Within r2SCAN, Ni2Be [I4/mcm] is found to have a formation enthalpy of -0.2 eV per atom.
Within r2SCAN, Na2ZnSnGe4 [I-42d] is found to have a formation enthalpy of -0.1 eV per atom.
Y3O [R-3c] was studied in r2SCAN, where its formation enthalpy equals -1.5 eV per atom.
Within r2SCAN, W2CuGaAl4 [Pmm2] is found to have a formation enthalpy of -0.2 eV per atom.
Within r2SCAN, TiNb2B4 [Immm] is found to have a formation enthalpy of -1.0 eV per atom.
In experiments on Bi2Te3 (R-3m), the formation enthalpy is -77.4 kJ/mol (298 K). α-dibismuth tritelluride was studied in r2SCAN+rVV10, where its formation enthalpy equals -0.3 eV per atom.
Within r2SCAN, PbV2O7 [Pa-3] is found to have a formation enthalpy of -2.0 eV per atom.
Experimentally, ScAs (NaCl structure, Fm-3m) has a formation enthalpy of -65.2 kcal/mol, or -1.41 eV/atom. Within r2SCAN, scandium monoarsenide (ScAs) [P63/mmc] is found to have a formation enthalpy of -1.5 eV per atom.
Lu3As2Se [Immm] was studied in r2SCAN+rVV10, where its formation enthalpy equals -1.8 eV per atom.
LiTiAlB6 [P6mm] was studied in r2SCAN, where its formation enthalpy equals -0.4 eV per atom.
Within optB86b-vdW, CsCuScTe3 [Cmcm] is found to have a formation enthalpy of -0.9 eV per atom.
TmNb3O6 [P6322] was studied in r2SCAN, where its formation enthalpy equals -3.0 eV per atom.
Li3LuAt6 [P312] was studied in r2SCAN+rVV10, where its formation enthalpy equals -1.2 eV per atom.
Cu4Mn13Al11Te32 [P-4] was studied in r2SCAN, where its formation enthalpy equals -0.5 eV per atom.
Within r2SCAN+rVV10, Tl4Ge8S3 [R-3m] is found to have a formation enthalpy of -0.2 eV per atom.
PbMgSi2O6 [C2/c] was studied in r2SCAN, where its formation enthalpy equals -2.7 eV per atom.
Within HSE06, Li2MgS2 [P-3m1] is found to have a formation enthalpy of -1.5 eV per atom.
Within r2SCAN+rVV10, GeNbCl5F3 [P-1] is found to have a formation enthalpy of -2.0 eV per atom.
TaPt2 [Cmcm] was studied in r2SCAN, where its formation enthalpy equals -0.8 eV per atom.
Within r2SCAN, Sr4Ag2HgCd3V6O24 [C2/c] is found to have a formation enthalpy of -2.4 eV per atom.
YCu2Zn [P63/mmc] was studied in r2SCAN, where its formation enthalpy equals -0.3 eV per atom.
ZnGa2SnAs4 [I-42m] was studied in r2SCAN, where its formation enthalpy equals -0.4 eV per atom.
Ca6FeN5 [P63/mcm] was studied in r2SCAN, where its formation enthalpy equals -1.0 eV per atom.
Ag3Ru5Te10 [P21/c] was studied in r2SCAN+rVV10, where its formation enthalpy equals -0.2 eV per atom.